We ran r²SCAN+rVV10 on the band of the Si-N stretch of NH2 bonded to Si (mixed with the motion of the slab's own bonds; 5 modes per cell) at the reacting site before the step Ru(dmbd)(CO)3 → Ru(dmbd)(CO)2* + CO (dmbd = 2,3-dimethylbutadiene) on β-Si₃N₄(0001) surface terminated with 6.0 NH₂ and 6.0 NH per nm² (1.5 nm² cell) (remark: such values missed their lab check in r2SCAN+rVV10) and found that its harmonic band position averaged over modes with intensities as weights is 834 cm-1 and its harmonic freq. (deuterated, H → D) is 791 cm-1.
When the band of the rock of CH3 bonded to Si (mixed with the antisymmetric Si-C stretch of CH3 bonded to Si; the 3rd highest in wavenumber of 3 such; 2 modes per cell) at the reacting site before the step O-SiMe3* + ZrCl4 → O-ZrCl3* + SiMe3Cl (earlier: SiMe3(NMe2) binds at O-H and loses NMe2 as HNMe2) on α-cristobalite SiO₂(101) surface with 4.9 single silanol groups per nm² (1.6 nm² cell) is calculated with DFT-PBEsol (remark: such values missed their lab check in r2SCAN+rVV10; less sure, as it couples to atoms that were held), the harmonic band position averaged over modes with intensities as weights is 641 cm-1.
We ran r²SCAN+rVV10 on the band of the antisymmetric Ir-O stretch of O bonded to C and Ir (mixed with the C-C stretch of CH3 bonded to C; one mode per cell) at the reacting site after the step Si-H* + Ir(acac)3 → Si-Ir(acac)2* + Hacac on Si(100)-(2×1)-H phase with all dimers doubly occupied as H–Si–Si–H (1.2 nm² cell) (remark: the product may have lower forms) and found that its vibrational frequency in the harmonic approximation is 469 cm-1 and its harmonic freq. (deuterated, H → D) is 445 cm-1.
When an interstitial hydrogen atom paired with substitutional silicon on the lanthanum site (Hᵢ–Si_La) in hexagonal lanthana (charge -2, C1 symmetry, local vibrational mode: the 2nd highest of 5) is calculated with DFT (r2SCAN) (remark: the structure may be metastable in r2SCAN), the vibrational frequency in the harmonic approximation is 925 cm-1 and the ¹⁸O-labelled mode wavenumber in the harmonic approximation (label replacing one ¹⁶O at 1.71 Å from the Si of the defect) is 924 cm-1.
When substitutional antimony on the silicon site paired with substitutional boron on the silicon site (Sb_Si–B_Si) in zinc-blende Si₀.₅Ge₀.₅ (an ordered alloy, charge 0, Cs symmetry, local vibrational mode: the 3rd highest of 3) is calculated with RPBE at r²SCAN's lattice, the harmonic vibrational frequency (64-site supercell, single k-point) is 531 cm-1.
When the band of the twist of NH2 bonded to two Ru (one mode per cell) at the reacting site before the step NH2* → NH* + H* (earlier: NH2 is adsorbed alone) on bare Ru(0001) (1.0 nm² cell) is calculated with r²SCAN+rVV10 (remark: such values missed their lab check in r2SCAN+rVV10), the vibrational frequency in the harmonic approximation is 617 cm-1 and the harmonic freq. (deuterated, H → D) is 439 cm-1.
We ran DFT (r2SCAN) on interstitial N next to interstitial N in wurtzite GaN (space group P63mc) (charge +1, C1 symmetry, local vibrational mode: the 3rd highest of 7, shared by the defect's N and N) and found that its vibrational frequency in the harmonic approximation is 1083 cm-1, its vibrational frequency in the harmonic approximation with both defect N atoms labeled as ¹⁵N rather than ¹⁴N is 1062 cm-1 and its ω_harm (¹⁴N → ¹⁵N at an N 1.40 Å from the defect N) is 1069 cm-1.
When the band of the bend of OH bonded to two Hf (the 2nd highest in wavenumber of 4 such; one mode per cell) at the reacting site after the step O-HfCl3* + H2O → O-HfCl2(OH)* + HCl (earlier: HfCl4 binds at O-H and loses Cl as HCl) on hydroxylated monoclinic HfO₂(-111) with terminal and bridging OH densities of 2.3 and 2.3 nm⁻² respectively (1.3 nm² cell) is calculated with r²SCAN+rVV10 (remark: such values missed their lab check in r2SCAN+rVV10; the product may have lower forms), the vibrational frequency in the harmonic approximation is 775 cm-1.
We ran DFT-PBEsol on the band of the skeletal bend at B bonded to two F and Mo (the lower in wavenumber of 2 such; one mode per cell) at the reacting site before the step F* + BF2* → BF3 (earlier: BF3 dissociates at its bond to F) on bare (110)-oriented Mo (1.1 nm² cell) (remark: such values missed their lab check in r2SCAN+rVV10) and found that its vibrational frequency in the harmonic approximation is 386 cm-1.
We ran DFT (r2SCAN) on As on C's site next to interstitial C in C (space group Fd-3m) (charge -1, Cs symmetry, local vibrational mode: the highest of 5 found about its light atoms, mainly a stretch of C-C) (remark: the defect has a further local mode, which wasn't calculated) and found that its vibrational frequency in the harmonic approximation is 1860 cm-1, its harmonic frequency with ¹³C substituted for ¹²C at the defect C atom is 1818 cm-1 and its harmonic frequency with one ¹²C atom 1.33 Å from the defect's C replaced by ¹³C is 1837 cm-1.